Formula, Space group, System, Functional, Conduction-band effective mass [m_e]
ZnCd₄SSe₄, "R3m, rhombohedral", -, r²SCAN+D3(BJ), 0.11
PtTeCl2, P-1, "sheet, 4 layers", r²SCAN+rVV10, 0.80
Zn₄P₂BrCl, "I4̄, tetragonal", -, PBEsol, 0.17
ScInS3, P21/m, -, r²SCAN+rVV10, 0.91
NaKPH, "P3m1, trigonal", -, PBEsol, 0.27
Sb₆S₄Se₂Te₃, "Cm, monoclinic", "atomically thin sheet, 1 monolayer", r²SCAN+rVV10, 0.14
K₆AsBi, "P6̄m2, hexagonal", -, r2SCAN, 0.12
Cd₃ZnMg₄S₈, "P1, triclinic", -, r2SCAN, 0.23
InGaSe2, Pmma, "sheet, 2 layers", r²SCAN+D4, 0.17
Pb₄Sr₄S₄Te₃Se, "R3m, rhombohedral", -, r2SCAN, 0.25
PbMgS₂, "R3̄m, rhombohedral", -, r2SCAN, 0.33
CuGd₃O₆, "P1̄, triclinic", -, r2SCAN, 1.99